* Al3CoCu (R3m, No. 160), (11-20) facet, t_film = 4.1 Å: PBEsol net magnetic moment μ 0.31 Bohr magnetons per atom
* AlFeMnZn (Pmmm, No. 47): r2SCAN bulk modulus K 115 GPa
* H3Lu3SeTe2 (R32, No. 155): PBEsol low-frequency dielectric constant 16.6
* Al4As2PSb (Amm2, No. 38), neutral Al-on-As antisite defect (Al(As)), supercell of 32 atoms: r2SCAN computed HOMO-LUMO gap 0.000 eV